{"formula": "tetragonal ordered SrHf0.5Zr0.5O3", "sg": "P4/m, tetragonal", "xc": "MACE-MPA-0 (machine-learned potential)", "lowest optical phonon at the zone centre (negative if imaginary) [cm⁻¹]": 23.88}
{"formula": "WMoSe4", "sg": "P-6m2", "xc": "rev-vdW-DF2", "lowest optical phonon at the zone centre (negative if imaginary) [cm⁻¹]": 24.02}
{"formula": "orthorhombic Zr3GeO8", "sg": "Cmmm, orthorhombic", "xc": "rigid-ion Morse (force field)", "lowest optical phonon at the zone centre (negative if imaginary) [cm⁻¹]": 163.2}
{"formula": "rhombohedral SnCdSTe", "sg": "R3m, rhombohedral", "xc": "PET-OMat-S (machine-learned potential)", "lowest optical phonon at the zone centre (negative if imaginary) [cm⁻¹]": 58.16}
{"formula": "AlN", "sg": "Fm-3m", "case": "-1.6% biaxial strain in the (111) plane", "xc": "PBE+D4", "lowest optical phonon at the zone centre (negative if imaginary) [cm⁻¹]": 511.7}
{"formula": "half-Heusler ZrPtGe", "case": "at the lattice parameters of TiPtGe", "xc": "DFT-PBE", "lowest optical phonon at the zone centre (negative if imaginary) [cm⁻¹]": 206.9, "mean electronic relative permittivity": 16.27, "long-wavelength refractive index (mean over directions)": 4.034, "birefringence (extraordinary less ordinary index)": 0.000}
{"formula": "hexagonal close-packed Ni", "xc": "MACE-MPA-0 (machine-learned potential)", "lowest optical phonon at the zone centre (negative if imaginary) [cm⁻¹]": 135.1}
{"formula": "monoclinic VCo2PdSi2", "sg": "P21/m, monoclinic", "xc": "SevenNet-l3i5 (machine-learned potential)", "lowest optical phonon at the zone centre (negative if imaginary) [cm⁻¹]": 102.2}
{"formula": "CuAu-ordered Ga0.5Al0.5N", "sg": "P-4m2, tetragonal", "xc": "PET-OMat-S (machine-learned potential)", "lowest optical phonon at the zone centre (negative if imaginary) [cm⁻¹]": 250.8}
{"formula": "orthorhombic Fe3B", "sg": "Cmcm, orthorhombic", "xc": "PET-OMat-S (machine-learned potential)", "lowest optical phonon at the zone centre (negative if imaginary) [cm⁻¹]": 168.6}
{"formula": "monoclinic SiBr3", "sg": "C2/m, monoclinic", "case": "sheared by +2.25% between the [100] and [010] axes", "xc": "CHGNet 0.3.0+D3(BJ) (machine-learned potential)", "lowest optical phonon at the zone centre (negative if imaginary) [cm⁻¹]": 10.06}
{"formula": "In2GaAlSe6", "sg": "R3", "xc": "DFT-PBE", "lowest optical phonon at the zone centre (negative if imaginary) [cm⁻¹]": 50.93}
{"formula": "orthorhombic WMo2Si6", "sg": "C222, orthorhombic", "case": "+2% [100] uniaxial strain", "xc": "DFT-PBE", "lowest optical phonon at the zone centre (negative if imaginary) [cm⁻¹]": 164.2}
{"formula": "zinc-blende Si0.5Ge0.5", "case": "(001) in-plane biaxial strain of -2.25%", "xc": "Tersoff (force field)", "lowest optical phonon at the zone centre (negative if imaginary) [cm⁻¹]": 447.8}
{"formula": "ScSbSeTe2", "case": "freestanding sheet, -2.4% in-plane biaxial strain", "xc": "DFT-PBEsol", "lowest optical phonon at the zone centre (negative if imaginary) [cm⁻¹]": 48.66}
{"formula": "TiW2B6", "sg": "R-3m", "xc": "SevenNet-l3i5 (machine-learned potential)", "lowest optical phonon at the zone centre (negative if imaginary) [cm⁻¹]": 64.03}